a-SiO$_2$ (4.1 OH/nm²), reaction O-H* + RuO4 → O-RuO3(OH)* at a full inhibitor layer of pivalic acid (bound by tBuCOOH + OH* → C5H9O2* + H2O; 2.8 per nm²), 1.45 nm² cell, gas at 10 Pa
functional: transition-state theory on r2SCAN+rVV10
remark: not checked against measurements; one patch of a glass that a learned potential made; the product can fall back, so it assumes a further step that takes 1 s; the slab has a lower form; with estimated vibrations
log₁₀ of the net reaction rate per surface site (s⁻¹) at 150 °C, side reactions ignored: -21.2
log₁₀ of the net reaction rate per surface site (s⁻¹) at 250 °C, side reactions ignored: -19.4
log₁₀ of the net reaction rate per surface site (s⁻¹) at 350 °C, side reactions ignored: -18.2

Pt (111), bare, reaction Ru(tmm)(CO)3 → C7H5O3Ru* + H* (by C-H scission; Ru(tmm)(CO)3 = tricarbonyl(trimethylenemethane)ruthenium) at a full inhibitor layer of butanethiol (bound by BuSH → C4H9S* + ½ H2; 5.4 per nm²), less one molecule per cell,, 1.67 nm² cell, gas at 10 Pa
functional: transition-state theory on optB88-vdW//r2SCAN+rVV10
remark: not checked against measurements; an unconfirmed saddle; assumes that the H is carried off; with estimated vibrations
log₁₀ of the net reaction rate per surface site (s⁻¹) at 150 °C, side reactions ignored: -8.7
log₁₀ of the net reaction rate per surface site (s⁻¹) at 250 °C, side reactions ignored: -7.4
log₁₀ of the net reaction rate per surface site (s⁻¹) at 350 °C, side reactions ignored: -6.5